DFT (r2SCAN) predicts that Zr6O (Pnma) has an E_f of -0.8 eV per atom. DFT (r2SCAN) gives Na3Ag(NO3)4 (#155) an E_f of -0.8 eV per atom. DFT (r2SCAN) gives intermetallic Sc5Rh2Al4 (#55) an E_f of -0.7 eV per atom. DFT (r2SCAN) predicts that intermetallic YRuGa2 (#62) has an E_f of -0.6 eV per atom. r2SCAN+U gives Mn(VO)2(PO4)2 (P21/c) an E_f of -2.5 eV per atom. DFT (r2SCAN) gives yttrium iron carbide (Y7Fe4C9) (#12) an E_f of -0.4 eV per atom. r2SCAN+rVV10 predicts that CsRb2HTe (#123) has an E_f of -0.9 eV per atom. r2SCAN+rVV10 predicts that NaTlReBr6 (P-31c) has an E_f of -0.8 eV per atom. r2SCAN+rVV10 predicts that sodium silver bismuth selenide (NaAg2Bi3Se6) (#12) has an E_f of -0.5 eV per atom. DFT (r2SCAN) predicts that intermetallic Mg12InGa3 (#123) has an E_f of -0.1 eV per atom. DFT (r2SCAN) gives intermetallic LaZr2Cu (#99) an E_f of 0.0 eV per atom. r2SCAN+U predicts that zinc manganese fluoride (ZnMnF5) (#15) has an E_f of -2.7 eV per atom. r2SCAN+U predicts that RbCo(SO4)2 (#12) has an E_f of -1.6 eV per atom. DFT (r2SCAN) gives palladium boride (Pd6B) (#15) an E_f of -0.2 eV per atom. r2SCAN+rVV10 gives K2CeI4Br2 (C2/m) an E_f of -1.6 eV per atom. DFT (r2SCAN) predicts that lithium silver calcium chloride (LiAgCaCl4) (#74) has an E_f of -1.9 eV per atom. DFT (r2SCAN) predicts that intermetallic SrMg3Ag2 (#12) has an E_f of -0.2 eV per atom. DFT (r2SCAN) predicts that Zr3C2S (#194) has an E_f of -1.4 eV per atom. DFT (r2SCAN) gives zinc palladium fluoride (Zn2PdF6) (#162) an E_f of -2.2 eV per atom. DFT (r2SCAN) predicts that AgMnAtO6 (#149) has an E_f of -0.7 eV per atom. DFT (r2SCAN) gives intermetallic Cs3AuPb4 (#59) an E_f of -0.4 eV per atom. DFT (r2SCAN) predicts that rhenium phosphide (Re2P) (#62) has an E_f of -0.3 eV per atom. r2SCAN+rVV10 gives C23H15BrO (#4) an E_f of 0.0 eV per atom. r2SCAN+rVV10 predicts that Ga4SnSb2Te (#121) has an E_f of -0.2 eV per atom.